Task: estimate the r²SCAN result for C substituting for As in B3 AlAs.
Answer: distance from the C atom to its nearest neighbour, Al (charge -1) 2.04 Å and displacement of the C atom from the lattice site (charge -1) 0.01 Å

Q: What does HSE give for C substituting for F in rhombohedral AlF3?
A: The distance from the C atom to its nearest neighbour, Al (charge 0) is 1.98 Å, the displacement of the C atom from the lattice site (charge 0) is 0.16 Å, the distance from the C atom to its nearest neighbour, Al (charge -1) is 1.87 Å, the displacement of the C atom from the lattice site (charge -1) is 0.23 Å, the distance from the C atom to its nearest neighbour, Al (charge -2) is 1.90 Å and the displacement of the C atom from the lattice site (charge -2) is 0.66 Å.

Task: estimate the HSE result for C substituting for N in ordered Sc0.125Al0.875N [Cm, #8] (at the 4b lattice site of an ordered alloy, surrounded by 3 aluminum and 1 scandium atoms averaging 1.91 Å from the site).
Answer: distance from the C atom to its nearest neighbour, Al (charge 0) 1.94 Å and displacement of the C atom from the lattice site (charge 0) 0.09 Å